DFT results

## threefold-coordinated N with a dangling bond (bonded to three Ga) near Si₃N₄/GaN interfaces on polar GaN faces, in GaN, 1.0 Å from interface 2 (Si₃N₄ on N-face GaN(000-1)), EF at the GaN VBM, referenced to molecular H₂
HSE06 results
remark: one site in one model; a nearby site is lower; a lower state of another sort isn't counted; not checked against measurements
formation energy from the H-passivated site (charge 0): 2.01 eV